First-principles data

Task: estimate the G0W0@ωB97X-D3(BJ)//ωB97X-D3(BJ) result for gaseous MnBr(CO)3 (name: bromotricarbonylmanganese) (remark: not checked against measurements).
Answer: ionisation energy of occupied level 7, counted from the highest, degenerate levels grouped 17.2 eV, ionisation energy of occupied level 8, counted from the highest, degenerate levels grouped 19.4 eV, ionisation energy of occupied level 9, counted from the highest, degenerate levels grouped 20.0 eV, ionisation energy of occupied level 10, counted from the highest, degenerate levels grouped 23.4 eV and ionisation energy of occupied level 11, counted from the highest, degenerate levels grouped 35.4 eV

Task: estimate the r²SCAN+rVV10 result for the IrO<sub>2</sub>/o-ZrO<sub>2</sub>/IrO<sub>2</sub> stack in short circuit ((001)-oriented Pca2_1 film, O-terminated (100) electrodes) (8 cation planes thick, rutile IrO2 strained to fit the film, single domain, polarization counted from cubic fluorite, polarized from bottom to top, with one O moved from the film's outermost layer into the electrode at the bottom interface, one per 80 Å², neutral cell) (remark: this method missed its lab check; an electrode reconstructed; the film didn't stay uniform, so its phase and any polarization are only the starting ones).
Answer: net energy of relocating that O atom into the electrode 5.84 eV

Q: What does r²SCAN on r²SCAN+rVV10 geometries give for a surface Hf atom (bonded to 6 O, and to N of the adsorbate; 3.0 Å below the adsorbate-free surface's top heavy atom) beside intact adsorbed Al(NMe2)3 on OH-terminated amorphous HfO<sub>2</sub> (6.7 OH nm⁻²) (coverage 0.84 per nm²) (remark: one small patch, and a learned potential made the glass; at best metastable, as a reacted form is lower)?
A: The Bader charge on Hf in the ground state is 2.66 e and the QTAIM charge of Hf in the presence of the core hole, including the hole's charge is 2.78 e.

Q: What does HSE06 on r²SCAN+rVV10 geometries give for polar orthorhombic (Pca21) HfO2 with La on 6.25% of the cation sites and Ta on 6.25% of the cation sites ((001) film at 0% biaxial strain, one quasi-random Hf28La2Ta2O64 cell, uniform polarization reversal through the tetragonal structure) (remark: not checked against measurements; the tetragonal structure is distorted)?
A: The energy barrier for polarization reversal is 51.8 meV per formula unit.

Q: What does DFT-HSE06 give for a complex of titanium-site magnesium and titanium-site magnesium in rutile titanium(IV) oxide (P4<sub>2</sub>/mnm) (charge -1, spin 1/2, about C1 symmetry, nucleus: O with 1 O at 1.32 Å, 1 Mg at 2.07 Å and 1 Ti at 2.16 Å, with the most spin) (remark: this charge is never the stable one; the sign means little, as η is near 1)?
A: The ¹⁷O quadrupolar coupling constant C<sub>Q</sub> is -14.0 MHz and the asymmetry parameter of the electric-field-gradient (EFG) tensor is 0.93.

Task: estimate the DFT-PBEsol result for diffusion of N along the fcc Au Σ5 (210)[001] symmetric tilt GB (remark: the same calculation in r2SCAN missed its lab check; may depend on the cell's width).
Answer: diffusion barrier of interstitial N along [1-20] 0.55 eV

Task: estimate the DFT-r2SCAN result for ZnSe (F-43m) (in shear on (111) along [11-2], other stresses relaxed) (remark: this method missed its lab check; another distortion may set in much earlier).
Answer: ideal shear strength (ISS) taken as the first peak in true stress 5.17 GPa and τ<sub>ideal</sub>/G 0.224

Task: estimate the HSE06 on r²SCAN geometries result for an In atom (bonded to 6 O at 2.05 to 2.34 Å) in a-InGaO (In:Ga = 3:1) (defect-free, quenched sample 6) (remark: such values missed their lab check, which had only other elements; a learned potential made the glass).
Answer: ¹¹⁵In NQCC (C_Q) -267 MHz